When an O atom (bonded to 1 In, 1 Ga and 1 Zn at 1.92 to 2.17 Å) in amorphous InGaZnO4 of low density (5.24 g/cm³) (defect-free, quenched sample 2) is calculated with r²SCAN with semicore states (remark: such values missed their lab check; a learned potential made the glass), the nuclear quadrupole coupling constant C_Q of ¹⁷O is 3.71 MHz.